Calculated properties

S₂Sb₂Te, atomically thin sheet by HSE06+D3 -> theoretical band gap 1.53 eV
Ga₂SeTe, atomically thin sheet, two stacked monolayers, same orientation, selenium over hollow sites by HSEsol -> theoretical band gap 1.67 eV
trigonal magnesium chromium molybdenum nitride (Mg₂CrMoN₄) in P3̄m1, 2/2 SL by r2SCAN -> theoretical band gap 0.00 eV
monoclinic cobalt zinc tin germanide (Co₂Zn₂SnGe) in Cm, 2/2 SL by rMS-RPBEl -> theoretical band gap 0.00 eV
orthorhombic BCCoSc in Pmm2, 2/2 SL by HISS -> theoretical band gap 0.00 eV
triclinic AsPS₄Te₂ in P1, 1/1 SL by B3LYP -> theoretical band gap 2.02 eV
monoclinic scandium indium niobium oxide (ScInNb₂O₈) in P2, 1/1 SL by HSEsol -> theoretical band gap 3.77 eV
tetragonal intermetallic Nb₂WAl in P4/mmm by HSE06 -> theoretical band gap 0.00 eV
orthorhombic AlAs₃Ga₂InP in Pmm2, 2/2 SL by r2SCAN -> theoretical band gap 0.92 eV
hexagonal intermetallic GdAlGa in P6/mmm, 1/1 SL by r2SCAN -> theoretical band gap 0.00 eV
tetragonal lithium silver gold antimonide (Li₄AgAuSb₂) in P4̄m2, 2/2 SL by LDA -> theoretical band gap 0.00 eV
tetragonal GePtSiSnSr in P4mm, 2/2 SL by HSE06 -> theoretical band gap 0.00 eV